We ran r2SCAN on Na_i in AlTi2N [P63/mmc, hexagonal] and found that its magnetic moment of Na is 0 μB, its relaxation volume is 17.3 Å³, its shortest Na-Al distance is 2.34 Å and its shortest Na-Ti distance is 2.49 Å.